- In3Al5PAs7 (R3m), neutral Al vacancy (site 5 of 5), 48-atom cell, from the pure elements: DFT-PBEsol (remark: doubtful: it relaxed to a cell whose proportions differ from the given one's by over 8%) formation energy 4.02 eV
- Al2 Ga2 Mn3, film, in (100) orientation,, thickness: approx. 8 Å, indexing: ordered cell: vdW-DF-cx work function 4.45 eV
- (100)-oriented tetragonal Cr1 O4 Sn1 surface (I-4m2), slab thickness = 7.6 Å: PBEsol+DMFT largest lasting moment of a d shell in the paramagnet 1.998 μB, largest instantaneous moment of a d shell 2.364 μB, mass enhancement of the quasiparticles 3.722
- (010)-oriented monoclinic Al7 Ga2 W2 surface (C2/m), slab thickness = 4.1 Å: DFT-PBEsol surface energy 1.58 J/m2
- Ga5AlN6 (Pmm2), neutral Ga vacancy (site 2 of 3), 48-atom cell: DFT-r2SCAN net spin moment of the cell 3 μB, largest spin moment on one atom 0.581 μB
- (110)-oriented tetragonal Cr1 Cs4 Te4 surface (I-42m), slab thickness = 21.2 Å: DFT-PBEsol ionization potential 3.43 eV
- orthorhombic Al1 B3 Ca1 O7 (Cmme), neutral O-site vacancy (site 2 of 3), 48 atoms per supercell: CAM-B3LYP computed widest gap near the Fermi level 7.787 eV, computed gap between filled and empty levels 7.787 eV
- rhombohedral In2 Mg1 O6 Sn1 (R3): DFT-r2SCAN (remark: doubtful) hole mass (harmonic mean over directions) 1.818 m_e
- monoclinic Au1 Mn1 O3 (P2₁/m): DFT-PBEsol (remark: not the ground state) bulk modulus 88 GPa
- Ni2Cu (I41/amd), (001) surface, 20.9 Å film: DFT-HSE06 density of states within about 0.2 eV of the Fermi level 0.213 states/eV per atom, spin polarisation near the Fermi level 6.90 %, largest spin moment on one atom 0.968 μB
- tetragonal Ge2 Ir1 La1 Si1 (I4mm): DFT-PBEsol density of states within about 0.4 eV of the Fermi level 0.322 states/eV per atom
- MgCd7S8 (P3m1): DFT-PBEsol computed widest gap near the Fermi level 1.324 eV, computed gap between filled and empty levels 1.324 eV
- tetragonal Mn1 Pt7 (I4/mmm): PBEsol+DMFT largest lasting moment of a d shell in the paramagnet 4.194 μB, largest instantaneous moment of a d shell 4.269 μB
- HfZrAsP (R3m), neutral N interstitial, 28-atom cell, from the pure elements: DFT-HSE06 (remark: doubtful: it includes the strain energy of another functional's geometry) formation energy 0.77 eV
- (001)-oriented orthorhombic Ge3 La1 Y1 surface (Cmcm), slab thickness = 8.0 Å: DFT-PBEsol work function 3.57 eV
- HfTaV2Ge2 (P4mm), neutral Ta vacancy, 24-atom cell, from the pure elements: r2SCAN+SOC (remark: doubtful: it includes the strain energy of another functional's geometry) formation energy 2.76 eV
- tetragonal lithium aluminum disulfide (I-42d): PBEsol0 computed band gap 5.15 eV
- (001)-oriented monoclinic aluminum niobate surface (P2/c), slab thickness = 9.7 Å: DFT-HSE06 computed band gap 4.33 eV
- AgInSe2O8 (C2/m): evGW0@PBEsol computed widest gap near the Fermi level 4.125 eV, computed gap between filled and empty levels 4.125 eV
- triclinic Ca1 O5 Si2 (P-1), Ga incorporated on the Si sublattice (site 5 of 5), site fraction 1/8: DFT-r2SCAN substitution energy 5.14 eV
- tetragonal Ge2 Nb1 Si2 W1 (P4mm), neutral Si-site vacancy (next to 1 Ge, 1 Nb, 4 Si and 4 W), 24 atoms per supercell: HISS density of states within about 0.4 eV of the Fermi level 0.283 states/eV per atom
- LiVTiSe4 (Cm), (010) surface, 8.7 Å film: MS-PBEl (remark: doubtful: it includes the strain energy of another functional's geometry) surface energy 0.41 J/m2
- Ga5 In1 Se5 Te1, neutral In-on-Ga antisite (site 1 of 5) in a sheet, 36-atom cell, μi = μi(pure element): DFT (LDA) (remark: doubtful: it includes the strain energy of another functional's geometry) formation energy 0.25 eV
- Ga1 V2, film, in (110) orientation,, slab thickness of about 11 Å: DFT-r2SCAN density of states within about 0.2 eV of the Fermi level 0.648 states/eV per atom, spin polarisation near the Fermi level 8.72 %, largest spin moment on one atom 1.557 μB
- triclinic Ba1 Bi2 F12 (P-1), neutral F-site vacancy (site 5 of 6), 30 atoms per supercell: rVV10 net spin moment of the cell 1 μB, largest spin moment on one atom 0.223 μB
- Ag3AsSe4 (P-43m), Ge substituting for As, 1 in 4: MACE-MPA-0 (machine-learned potential) substitution energy -0.77 eV
- Pt6TeSe5 (R32): DFT-r2SCAN (remark: doubtful: the cell and its end members may not have kept one structure) energy of mixing from PtTe and PtSe in the P63/mmc structure -0.609 meV/atom
- Ga2AlAs3 (Cc), (010) surface, 10.4 Å film: MACE-MPA-0 (machine-learned potential) surface energy 0.56 J/m2
- tetragonal Ni4 Pd4 Pt1 (I4/mmm), neutral Ni-site vacancy, 27-atom cell, μi = μi(pure element): r2SCAN+rVV10 formation energy 1.31 eV
- tetragonal Co4 Cu1 Fe1 Se8 (I-4m2), neutral Se-site vacancy (next to 3 Co and 1 Cu), 28-atom cell, μi = μi(pure element): r2SCAN+rVV10 (remark: not the ground state; doubtful: it includes the strain energy of another functional's geometry) formation energy 2.69 eV
- hexagonal Fe3 Hf2 Sn1 (P6₃/mmc), neutral Fe-site vacancy, 36 atoms per supercell: DFT-r2SCAN mean outward shift of the defect site's first shell of neighbours 0.007 Å, largest shift of a host atom 0.169 Å
- (010)-oriented monoclinic Mg1 P1 Pd3 surface (P2₁/m), slab thickness = 5.9 Å: vdW-DF-C09 work function 4.16 eV